Simulation summary

We ran PET-OMAD-S (machine-learned potential) on Pd$_{8}$Sn$_{2}$Bi (C2/m, no. 12) and found that its V/N is 16.5 A^3/atom.